First-principles data

β-Si3N4(0001) with surface group densities of 6.0 nm⁻² for NH2 and 6.0 nm⁻² for NH, etch step (*N)2(*NH)SiF + HF(g) → (*N)2SiF2···*NH2 (HF adding across the Si-N back bond (to *NH); biaxially strained by +2%), 1.56 nm² cell
functional: transition-state theory on HSE06-D3(BJ)//r2SCAN+rVV10
remark: r2SCAN+rVV10 missed its lab check on barriers; a higher saddle may lie on the way
log10 of the forward rate constant (s⁻¹) at 25 °C, starting from the adsorbed reactant: -11.9
log10 of the forward rate constant (s⁻¹) at 250 °C, starting from the adsorbed reactant: -1.5
log10 of the forward rate constant (s⁻¹) at 600 °C, starting from the adsorbed reactant: 4.1